crystal	case	functional	remark	smallest bond length d(N–Si) [Å]	N-Si bond length (max) [Å]	N–Si bond length to the adsorbate [Å]
clean β-Si3N4(0001) surface	surface N atom (bonded to 3 Si, and to Si of the adsorbate; 0.1 Å below the adsorbate-free surface's top heavy atom) beside intact adsorbed SiH(NMe2)3, surface concentration Γ = 0.67 nm⁻²	r²SCAN+rVV10	the surface is metastable, as it has a lower form; at best metastable, as a reacted form is lower	1.71	1.81	2.22